Simulation summary

ThRhSb (space group F-43m) by r²SCAN and r²SCAN+rVV10 (remark: signs depend on the cell's orientation) => electronic contribution to the electro-optic coefficient r41 1.35 pm/V
GaAlO3 (space group Pna21) by DFT (r2SCAN) (remark: signs depend on the cell's orientation) => electronic contribution to the electro-optic coefficient r23 -0.10 pm/V, electronic contribution to the electro-optic coefficient r33 0.24 pm/V, electronic contribution to the electro-optic coefficient r42 -0.11 pm/V, electronic contribution to the electro-optic coefficient r13 0.03 pm/V, electronic contribution to the electro-optic coefficient r51 0.03 pm/V
Cu<sub>3</sub>SbS<sub>3</sub> (space group P2<sub>1</sub>2<sub>1</sub>2<sub>1</sub>, #19) by DFT (r2SCAN) (remark: signs depend on the cell's orientation) => electronic contribution to the electro-optic coefficient r41 0.69 pm/V, electronic contribution to the electro-optic coefficient r63 0.75 pm/V, electronic contribution to the electro-optic coefficient r52 0.59 pm/V
α-lead orthovanadate by DFT (r2SCAN) (remark: signs depend on the cell's orientation) => electronic contribution to the electro-optic coefficient r61 -0.70 pm/V, electronic contribution to the electro-optic coefficient r12 -0.62 pm/V, electronic contribution to the electro-optic coefficient r22 0.73 pm/V, electronic contribution to the electro-optic coefficient r41 0.32 pm/V, electronic contribution to the electro-optic coefficient r52 0.28 pm/V, electronic contribution to the electro-optic coefficient r43 0.04 pm/V
Ba<sub>5</sub>As<sub>2</sub>O<sub>2</sub> (space group Ima2, #46) by r²SCAN and r²SCAN+rVV10 (remark: signs depend on the cell's orientation) => electronic contribution to the electro-optic coefficient r23 -0.15 pm/V, electronic contribution to the electro-optic coefficient r51 -1.17 pm/V, electronic contribution to the electro-optic coefficient r33 -3.10 pm/V, electronic contribution to the electro-optic coefficient r42 -0.16 pm/V, electronic contribution to the electro-optic coefficient r13 -1.19 pm/V
MgZnSe2 (space group Pmc21) by r²SCAN and r²SCAN+rVV10 (remark: signs depend on the cell's orientation) => electronic contribution to the electro-optic coefficient r33 -1.31 pm/V, electronic contribution to the electro-optic coefficient r42 0.66 pm/V, electronic contribution to the electro-optic coefficient r23 0.68 pm/V, electronic contribution to the electro-optic coefficient r13 0.57 pm/V, electronic contribution to the electro-optic coefficient r51 0.57 pm/V
Zn<sub>2</sub>TiON<sub>2</sub> (space group Cmc2<sub>1</sub>, #36) by DFT (r2SCAN) (remark: signs depend on the cell's orientation) => electronic contribution to the electro-optic coefficient r33 -2.68 pm/V, electronic contribution to the electro-optic coefficient r51 1.13 pm/V, electronic contribution to the electro-optic coefficient r13 0.90 pm/V, electronic contribution to the electro-optic coefficient r42 0.30 pm/V, electronic contribution to the electro-optic coefficient r23 0.30 pm/V
ordered Mg<sub>0.5</sub>Hg<sub>0.5</sub>Se<sub>0.5</sub>S<sub>0.5</sub> (space group R3m, #160) by r²SCAN and r²SCAN+rVV10 (remark: signs depend on the cell's orientation) => electronic contribution to the electro-optic coefficient r22 -3.68 pm/V, electronic contribution to the electro-optic coefficient r33 5.46 pm/V, electronic contribution to the electro-optic coefficient r51 2.11 pm/V, electronic contribution to the electro-optic coefficient r13 1.81 pm/V
IrPS (space group P213) by DFT (r2SCAN) (remark: signs depend on the cell's orientation) => electronic contribution to the electro-optic coefficient r41 0.04 pm/V
CaYAlO<sub>4</sub> (CALYO) (space group I4mm, #107) by DFT (r2SCAN) (remark: signs depend on the cell's orientation) => electronic contribution to the electro-optic coefficient r33 -0.68 pm/V, electronic contribution to the electro-optic coefficient r13 0.38 pm/V, electronic contribution to the electro-optic coefficient r51 0.37 pm/V
zinc indium aluminum selenide Zn<sub>3</sub>InAlSe<sub>6</sub> (space group R3, #146) by r²SCAN and r²SCAN+rVV10 (remark: signs depend on the cell's orientation) => electronic contribution to the electro-optic coefficient r33 -2.50 pm/V, electronic contribution to the electro-optic coefficient r13 1.04 pm/V, electronic contribution to the electro-optic coefficient r51 1.02 pm/V, electronic contribution to the electro-optic coefficient r22 0.56 pm/V, electronic contribution to the electro-optic coefficient r41 0.00 pm/V, electronic contribution to the electro-optic coefficient r11 -0.12 pm/V
RbZn2(BO3)Br2 (space group R32) by DFT (r2SCAN) (remark: signs depend on the cell's orientation) => electronic contribution to the electro-optic coefficient r11 -0.41 pm/V, electronic contribution to the electro-optic coefficient r41 0.00 pm/V
Ag<sub>2</sub>MgSiS<sub>4</sub> (space group I-42m, #121) by DFT (r2SCAN) (remark: signs depend on the cell's orientation) => electronic contribution to the electro-optic coefficient r41 0.36 pm/V, electronic contribution to the electro-optic coefficient r63 0.41 pm/V
Nb-Fe-Ni-Sn compound Nb<sub>2</sub>FeNiSn<sub>2</sub> (space group I-42d, #122) by DFT (r2SCAN) (remark: signs depend on the cell's orientation) => electronic contribution to the electro-optic coefficient r63 1.36 pm/V, electronic contribution to the electro-optic coefficient r41 1.33 pm/V
GaGeAsS (space group P3m1, #156) by r²SCAN and r²SCAN+rVV10 (remark: signs depend on the cell's orientation) => electronic contribution to the electro-optic coefficient r33 -0.90 pm/V, electronic contribution to the electro-optic coefficient r51 -0.73 pm/V, electronic contribution to the electro-optic coefficient r13 -0.52 pm/V, electronic contribution to the electro-optic coefficient r22 -0.66 pm/V
WMo<sub>2</sub>Se<sub>4</sub>S<sub>2</sub> (space group P3m1, #156) by r²SCAN and r²SCAN+rVV10 (remark: signs depend on the cell's orientation) => electronic contribution to the electro-optic coefficient r33 -0.77 pm/V, electronic contribution to the electro-optic coefficient r22 0.24 pm/V, electronic contribution to the electro-optic coefficient r51 0.12 pm/V, electronic contribution to the electro-optic coefficient r13 0.04 pm/V